Calculated properties

Calculations on Sn$_2$NbS$_3$Se$_3$ (No. 156) (under biaxial strain of -4.5% in the (0001) plane, other dimensions fixed) with PBE+D3(BJ) yield a density of states at the Fermi level of 0.243 states/eV per atom, a total energy per atom referenced to zero strain of 52.36 meV/atom and a ⟨σ$_∥$⟩ (tension positive) of -8.973 GPa.
Calculations on W$_3$Al (No. 225) with DFT-LDA yield a density of states at the Fermi level of 0.845 states/eV per atom.
Calculations on CaCu5-type Cu$_5$Y with PW91 yield a density of states at the Fermi level of 0.524 states/eV per atom.
Calculations on MoTaSe$_3$S (No. 156) with optB86b-vdW yield a density of states at the Fermi level of 0.523 states/eV per atom.
With GGA-PBE, we obtain for ScGe2InTe5 (P3m1) (+1% biaxial strain in the (0001) plane) a density of states at the Fermi level of 0.096 states/eV per atom.
With r²SCAN, we obtain for FeIr3Sn4 (R3) (remark: not the ground state) a density of states at the Fermi level of 0.467 states/eV per atom, a spin polarization near the Fermi level of -44.09 % and a largest local magnetic moment (spin contribution) of 2.224 μ_B.
Calculations on Ag$_4$ScLu$_3$ (No. 229) with revTPSS yield a density of states at the Fermi level of 0.582 states/eV per atom.
Calculations on NiCoGeSi (No. 4) (-0.5% equibiaxial strain in (100)) with PW91 yield a density of states at the Fermi level of 0.482 states/eV per atom.